First-principles data

PBE predicts that RhCo (space group R-3m) (-1% uniaxial strain along [11-20]) has a computed energy band gap of 0.00 eV.

When SiC (4H, P63mc) is measured, the band gap is 3.3 eV (indirect). PBE gives SiC (space group R3m) a computed energy band gap of 1.51 eV.

PBE predicts that Cs<sub>6</sub>NiCdO<sub>2</sub> (space group P-6m2) (-1.5% biaxial strain in the (10-10) plane) has a computed energy band gap of 0.00 eV.

PBEsol predicts that SnC<sub>2</sub>O<sub>6</sub> (space group C2) (+1.5% shear strain between [001] and [010]) has a computed energy band gap of 2.67 eV.

Experimentally, unstrained NaCl (NaCl structure, Fm-3m) has a band gap of 8.5 eV (approximate value). PBEsol gives rock-salt NaCl (space group Fm-3m) (+1.5% uniaxial strain along [111]) a computed energy band gap of 4.97 eV.

HSE06 gives Ca2TiSnO6 (space group R3m) (on the lattice of Pb2TiSnO6) a computed energy band gap of 4.21 eV.

r2SCAN predicts that ordered K<sub>1.5</sub>Na<sub>0.5</sub>WO<sub>3</sub> (space group P-3) has a computed energy band gap of 2.52 eV.

Experiment gives GaInO3 (β-Ga2O3 type, C2/m) a band gap of 3.3 eV (approximate). HSE06@PBE gives GaInO<sub>3</sub> (space group R-3) a computed energy band gap of 3.28 eV.